Computed values

Compound; Space group; Case; Theory; Remark; Result
Hf2Ti2Cr3N7; R3m; -; DFT (PBEsol); -; "density of states within about 0.4 eV of the Fermi level 0.330 states/eV per atom; spin polarisation near the Fermi level -21.15 %; largest spin moment on one atom 1.997 μB"
Zr2Zn3Ga3; Pmmm, #47; substitutional Si on the Ga site (next to 2 Ga, 6 Zn and 4 Zr), substituted fraction x = 1/12; DFT (PBEsol); -; density of states within about 0.4 eV of the Fermi level 0.262 states/eV per atom
VSiSb; P4/nmm, #129; neutral Si on the Sb site, cell size N_atoms = 24; DFT (PBEsol); -; density of states within about 0.4 eV of the Fermi level 0.338 states/eV per atom
AlB2-type YB2; P6/mmm; Pt substituting for Y, 1 in 18; TM; -; density of states within about 0.4 eV of the Fermi level 0.312 states/eV per atom
Ca2Cu3Zn; Fmmm; neutral Zn vacancy, 36-atom cell; BEEF-vdW; -; density of states within about 0.4 eV of the Fermi level 0.459 states/eV per atom
BaMnPF; P4/nmm, #129; -; DFT (r2SCAN); -; "density of states within about 0.4 eV of the Fermi level 0.277 states/eV per atom; spin polarisation near the Fermi level -37.72 %; largest spin moment on one atom 4.310 μB"
Hf4AuGaN2; P-6m2; Fe substituting for Ga, 1 in 4; hybrid DFT (HSE06); -; "density of states within about 0.4 eV of the Fermi level 0.292 states/eV per atom; spin polarisation near the Fermi level 2.45 %; net spin moment of the cell 3.095 μB; largest spin moment on one atom 3.257 μB"
D022 NbPd3; -; substitutional Ti on the Pd site (site 2 of 2), substituted fraction x = 1/27; DFT (r2SCAN); -; density of states within about 0.4 eV of the Fermi level 0.623 states/eV per atom
IrSn; P-3m1, #164; substitutional Ti on the Sn site, substituted fraction x = 1/18; hybrid DFT (HSE06); doubtful: this method may have relaxed the cell to another structure than the given one; density of states within about 0.4 eV of the Fermi level 0.303 states/eV per atom
TiCu2Al; Fm-3m; -; DFT (PBEsol); -; density of states within about 0.4 eV of the Fermi level 0.470 states/eV per atom
SnGe11; R3, #146; substitutional P on the Ge site (site 2 of 7), substituted fraction x = 1/44; DFT (LDA); -; density of states within about 0.4 eV of the Fermi level 0.155 states/eV per atom
La2PdZnAs2O2; P-4m2, #115; substitutional S on the As site, substituted fraction x = 1/8; DFT (PBEsol); -; density of states within about 0.4 eV of the Fermi level 0.327 states/eV per atom
HfRh6Ge3P; P-6m2; As substituting for Ge, 1 in 9; r²SCAN+rVV10; -; density of states within about 0.4 eV of the Fermi level 0.454 states/eV per atom
Sr5As3; P63/mcm; Ca substituting for Sr (3-fold site), 1 in 20; v2-sregTM; -; density of states within about 0.4 eV of the Fermi level 0.261 states/eV per atom
hexagonal rhodium monoboride; -; neutral missing B atom, cell size N_atoms = 32; DFT (r2SCAN); -; density of states within about 0.4 eV of the Fermi level 0.192 states/eV per atom
MoPt2Cu; Cmmm; -; DFT (PBEsol); -; density of states within about 0.4 eV of the Fermi level 0.568 states/eV per atom